Simulation summary

2H-WS₂, tantalum–vacancy complex (Ta_W–V_W) | r2SCAN (remark: Ta_W–v_W(-3) may not be converged) | binding energy (positive if they attract) (Ta_W(-1) + v_W(-2) → Ta_W–v_W(-3)) -0.58 eV
PtTe (R3̄m), neutral tellurium vacancy (V_Te), Te-rich | r2SCAN+rVV10 | unrelaxed formation energy 2.57 eV | change of net moment 0.0 μB